Computed values

crystal & symmetry & functional & result \\
\hline
WMnYNaO6 & P21 & r2SCAN+U & cell volume per atom 11.9 Å^3/atom \\
Zn2CdCaO4 & I-42m & r²SCAN & formation energy from the elements -1.83 eV/atom \\
TiZr2N3 & Immm & LDA & spin-fluctuation repulsion parameter μₛ 0.23 \\
PbAu & P63/mmc & r²SCAN & D_calc 13.18 g/cm^3; formation energy with respect to competing phases -25 meV atom⁻¹; E_coh 3.23 eV/atom; total DOS at the Fermi energy 0.34 per eV per atom \\
Ru2Tl2O7 & Fd-3m & r²SCAN & modulus of rigidity (G) 82 GPa; Young modulus 212 GPa \\
Hf2ScN3 & P-3m1 & r2SCAN, with independent particles & Im(ñ) of the film at 193 nm 1.35; real part of the film's complex refractive index at 193 nm 2.44; layer thickness d (OD = 3, λ = 193 nm) 77 nm \\
Ga7AgCa2(111) & P-4m2 & r²SCAN & surface formation energy 0.85 J/m2 \\
Zr4Pt2N & Fd-3m & r²SCAN & computed bandgap 0.00 eV \\